We ran PBE on P substituting for S in a sheet of WS2 (under -2% of biaxial strain in its plane, 1 in 24) and found that its lattice parameter a is 3.123 angstrom, its vertical distance between the top and bottom atoms is 3.292 angstrom, its mean dopant–neighbour distance over the 3 closest atoms is 2.457 angstrom and its relative change in area per atom is 0.000 %. As measured, TiZn (Pm-3m) has a = 3.146 Å (B2 (CsCl type)). We ran PBEsol on CsCl-type TiZn and found that its lattice parameter a is 3.099 angstrom, its ρ_calc is 6.318 g/cc, its average nearest-neighbour interatomic distance is 2.684 angstrom and its min. internuclear distance is 2.684 angstrom. We ran PBE on the point defect Cu_Pt (6-fold site) in intermetallic LaPt5 (space group P6/mmm) (6.67% Cu doping) and found that its lattice parameter a is 5.441 angstrom, its unit-cell parameter c is 4.409 angstrom, its mean dopant–neighbour distance over the 6 closest atoms is 2.688 angstrom and its relative variation of the volume per atom is -0.795 %. When the point defect Zr_Sc in Sc2InN3 (scandium indium nitride) (space group Immm) (10% Zr doping) is calculated with r2SCAN, the lattice parameter a is 3.231 angstrom, the unit-cell edge length b is 4.564 angstrom, the unit-cell parameter c is 9.659 angstrom, the mean dopant–neighbour distance over the 6 closest atoms is 2.248 angstrom and the relative variation of the volume per atom is 0.551 %.